Calculated properties

1T-NbTe2 [P-3m1], Bi incorporated on the Te sublattice, 5.56% Bi-doped / optB88-vdW (remark: doubtful: the cells may differ in a second way, such as a distortion that only some of them made, so their differences needn't come from the stated change) / density of states within about 0.4 eV of the Fermi level 0.502 states/eV per atom
SrLa3Ti4O12 [Pmm2] / r²SCAN / density of states within about 0.4 eV of the Fermi level 0.383 states/eV per atom
Hf3Pt2NiAl3 [P31m], neutral Ni-on-Pt antisite, 27-atom supercell / r²SCAN / density of states within about 0.4 eV of the Fermi level 0.336 states/eV per atom
ScZrS [P4/nmm], In substituting for Sc, 1 in 8 / DFT-LDA / density of states within about 0.4 eV of the Fermi level 0.797 states/eV per atom
1T-NbSe2 [P-3m1] / rVV10 / density of states within about 0.4 eV of the Fermi level 0.566 states/eV per atom
ScAuCuGa [F-43m], Pd incorporated on the Cu sublattice, on 1 of 8 sublattice sites / r²SCAN / density of states within about 0.4 eV of the Fermi level 0.365 states/eV per atom
hcp Ru, substitutional Sb impurity, on 1 of 36 sublattice sites / BEEF-vdW / density of states within about 0.4 eV of the Fermi level 0.884 states/eV per atom
NbWS3Se [Pm], neutral W-site vacancy, 36-atom supercell / r²SCAN+D3(BJ)+SOC / density of states within about 0.4 eV of the Fermi level 0.472 states/eV per atom
AuAg14Bi [Amm2], neutral Ag vacancy (site 5 of 7), 32-atom cell / HSE / density of states within about 0.4 eV of the Fermi level 0.264 states/eV per atom
VNi2Ga [I4/mmm], Nb incorporated on the vanadium sublattice, on 1 of 8 sublattice sites / HSE / density of states within about 0.4 eV of the Fermi level 0.482 states/eV per atom
Ti2WSi2 [P4/mbm] / DFT-LDA / density of states within about 0.4 eV of the Fermi level 0.470 states/eV per atom
Ni3In [Pm-3m], Ru incorporated on the In sublattice, 25% Ru-doped / GGA-PBEsol / density of states within about 0.4 eV of the Fermi level 1.172 states/eV per atom / spin polarisation near the Fermi level -9.43 % / net spin moment of the cell 2.813 μB / largest spin moment on one atom 0.740 μB
MnP-type WP [Pnma], Cd substituting for W, 1 in 16 / HSE / density of states within about 0.4 eV of the Fermi level 0.323 states/eV per atom
YSc2InN [P2/m], W incorporated on the Sc sublattice, on 1 of 12 sublattice sites / r²SCAN+SOC / density of states within about 0.4 eV of the Fermi level 0.484 states/eV per atom
ordered Ba1.5Ca0.5SnSb2 [C2] / r²SCAN / density of states within about 0.4 eV of the Fermi level 0.385 states/eV per atom
CuMn2Sn2 [Pmma], Al substituting for Sn (6-fold site), 12.5% Al / HSE / density of states within about 0.4 eV of the Fermi level 0.332 states/eV per atom / spin polarisation near the Fermi level -12.79 % / net spin moment of the cell 30.78 μB / largest spin moment on one atom 4.148 μB